the gas-phase dissociative ionization e⁻ + MnCp(CO)2(CNMe) → Mn(CO)2(CNMe) + Cp⁺ + 2 e⁻, CNMe: methyl isocyanide by ωB97M-V//ωB97X-D3(BJ) (remark: the double hybrid and the other functionals disagree) -> thermochemical threshold at 0 K 12.70 eV
polar Pca2₁ Hf0.5Zr0.5O2 containing Ba on 3.12% of cation sites together with compensating O-site vacancies on 1.56% of O sites, (111) film, 0% biaxial strain, Zr16Hf15BaO63 SQS cell, homogeneous polarization switching with polar and spacer layers interchanged by DFT-LDA (remark: the same calculation in r2SCAN+rVV10 missed its lab check; real films switch at far lower fields) -> theoretical intrinsic coercivity from the steepest slope of the polarization-reversal path, forward 11.7 MV/cm, intrinsic coercive field for backward switching, from the steepest slope of the energy path 9.4 MV/cm
BaTiO3-based perovskite alloy with 1 Ca on the Ba sublattice and 1 Zr on the Ti sublattice per 8 formula units, single SQS cell, stress σ = 0, SG R3m, pseudocubic setting with a ≤ b ≤ c by DFT-LDA (remark: not checked against measurements; the cell is polar, so this may be a frozen ferroelectric's response; includes local shifts around the defects) -> polarization estimated from nominal ionic charges 21.9 μC/cm²
a-HfAl2O5, reaction Hf-O + NH3 → Hf-NH2 + H-O of one molecule with one Hf-O bond, site: one bond selected for low TS energy, length: 3.89 Å, attacked Hf neighbours: 6 O, leaving O neighbours: 1 Al + 2 Hf, angles to the bond at O: 64°, 67°, 134° by rev-vdW-DF2 on r2SCAN+rVV10 geometries (remark: the same calculation in r2SCAN+rVV10 missed its lab check on reaction energies; a learned potential made the glass; other bonds change too; the search is unsure in glasses with a metal; the attacked bond doesn't fully break; counted from a lower form of the glass) -> ΔE_rxn (vs. free molecule + empty glass, negative = favourable) -0.26 eV
reaction Ti(CH3)2Cp2* → Ti(CH3)Cp2* + CH3* on Si-terminated C54-TiSi2(111) precovered with 2.8 (Cp) per nm², A = 1.82 nm² by RPBE//rev-vdW-DF2 (remark: any barrier to entering the layer is left out; no saddle, and the path may rise further) -> maximum energy along the proposed reaction path, relative to the gas-phase reactant 1.03 eV
clean (111) surface of iridium, C atom (bonded to 2 H and 2 C; one of 2 alike) of intact adsorbed (1,3-cyclohexadiene)(methylcyclopentadienyl)iridium, surface coverage 0.98 nm⁻² by r2SCAN ΔSCF on r2SCAN+rVV10 geometries (remark: not checked against measurements; partly dissociated, with a bond stretched by over 18%) -> initial-state part of the C 1s shift (relative to C bonded to 2 H and 2 C in gaseous Ir(MeCp)(chd), after adding the adsorbate-free surface's work function) 2.15 eV
amorphous In-Zn mixed oxide with a molar In-to-Zn ratio of 1:1, Zn atom (bonded to 4 O; 3.11 Å from the defect) at an O vacancy holding one H (charge -1; as H on metal; the missing O was bonded to 1 In and 2 Zn; nearest metals Zn at 1.7 Å, In at 1.9 Å, Zn at 2.0 Å, Zn at 3.1 Å and Zn at 3.4 Å) by r²SCAN (remark: such values missed their lab check; a learned potential made the glass; it may ionize in a larger cell; metals trap two of the electrons, and in HSE06 such forms are almost never as stable as charge +1) -> ⁶⁷Zn quadrupole coupling constant (C_Q) 19.9 MHz, asymmetry parameter of the nuclear quadrupole interaction 0.78
(001)-oriented anatase TiO2 after surface hydroxylation (4.7 × 10¹⁴ terminal OH groups/cm²), C atom (in C7H11NTi; bonded to 3 H and N; one of 2 alike) of the adsorbed product of the step O-H* + O-Ti(C5H5)(NMe2)2* → (O)2Ti(C5H5)(NMe2)* + HNMe2 (earlier: TiCp(NMe2)3 binds at O-H and loses NMe2 as HNMe2), surface coverage 0.78 nm⁻² by PBEsol ΔSCF on r2SCAN+rVV10 geometries (remark: its lab check passed, but had no case like this; the real surface's full reconstruction is left out; the product may have lower forms) -> C 1s BE (vs. E_vac of the adsorbate-free surface, one-point calibration to experiment) 290.58 eV